AlIn2P2Sb [Imm2], -1% biaxial strain in the (001) plane
functional: DFT-PBEsol
average volume per atom: 26.1 Å³/atom

C7Hf2Nb2Ta3 [I4mm], +1% biaxial strain in the (001) plane
functional: MACE-MPA-0 (machine-learned potential)
energy relative to the unstrained structure: 5.408 meV atom⁻¹
half-trace of the in-plane stress tensor (compression negative): 7.310 GPa

MgS (magnesium monosulfide) [P63mc]
functional: DFT-PBE
lowest Γ-point phonon frequency excluding acoustic modes (imaginary reported as negative): 45.24 cm-1
mean electronic dielectric constant ε∞: 4.021
long-wavelength refractive index n∞ averaged over polarisation directions: 2.005
linear birefringence (e-ray index minus o-ray index): 0.007
lab value: MgS (Fm-3m): refractive index = 2.271 (at 589 nm, 298 K); MgS (rock-salt, Fm-3m): electronic permittivity = 5.11

rutile GeO2 [P42/mnm], +0.8% biaxial strain in the (001) plane
functional: PET-OMat-S+D3(BJ) (machine-learned potential)
energy relative to the unstrained structure: 1.272 meV atom⁻¹
half-trace of the in-plane stress tensor (compression negative): 2.605 GPa

N2NbTi [P4/mmm], -2% uniaxial strain along [100]
functional: DFT-PBE
c-axis length: 4.333 angstrom
mass density: 6.894 g/cm3
⟨dNN⟩: 2.166 angstrom
shortest Nb–neighbor distance in the first coordination shell: 2.166 angstrom
maximum first-shell Nb–neighbour separation r_max: 2.167 angstrom
strain averaged over the two transverse directions: 0.650 %

FeNbTe3 [P21/m], spins ferromagnetic
functional: vdW-DF-cx
DOS near EF (about ±0.2 eV): 0.497 states/eV per atom
degree of spin polarisation around EF: 10.89 %
maximum spin magnetic moment on a single atom: 1.968 μB

SnO2 [C2221]
functional: HSEsol
calculated VBM–CBM gap: 3.65 eV
lab value: SnO2 (P42/mnm): band gap = 3.6 eV (n-type)

NbP (niobium monophosphide) [I41md], +1% biaxial strain in the (001) plane
functional: PET-MAD-S 1.6+D3(BJ) (machine-learned potential)
average volume per atom: 15.9 Å³/atom